Calculated properties

Ru (space group P63/mmc), in compression along [0001], other stresses relaxed by RPBE (remark: not checked against measurements) → ideal compressive strength (first peak of the true stress) 66.0 GPa, engineering compressive strain at the peak stress 14 %
HfO2 (space group P21/c), baddeleyite structure, axes a < b < c, β = 100°, in compression along [100], other stresses relaxed by DFT-r2SCAN (remark: not checked against measurements) → ideal compressive strength (first peak of the true stress) 17.6 GPa, engineering compressive strain at the peak stress 12 %, ratio of the ideal strength to the Young's modulus 0.073
W (space group Im-3m), [110] compression with full transverse and shear relaxation by DFT-PBEsol (remark: not checked against measurements) → ideal compressive strength (first peak of the true stress) 38.6 GPa, engineering compressive strain at the peak stress 11.2 %
Ta (space group Im-3m), in compression along [110], other stresses relaxed by DFT-r2SCAN (remark: not checked against measurements) → ideal compressive strength (first peak of the true stress) 12.9 GPa, engineering compressive strain at the peak stress 11.2 %, ratio of the ideal strength to the Young's modulus 0.072
Si (space group Fd-3m), [110] compression with full transverse and shear relaxation by DFT-PBEsol (remark: not checked against measurements) → ideal compressive strength (first peak of the true stress) 18.6 GPa, engineering compressive strain at the peak stress 13 %